HSE06-D3(BJ) on r2SCAN+rVV10 geometries gives a PtSSe (Se-Pt-S from the bottom) on GaS bilayer in AbbA CaB stacking (stacking notation starts at the bottom, capitals mark anions, common in-plane lattice imposed on the layers) (remark: not checked against measurements; sensitive to the layer spacing, which this method didn't relax) an energy measured from the AbbA BcA stacking sequence of -6.80 meV per unit cell.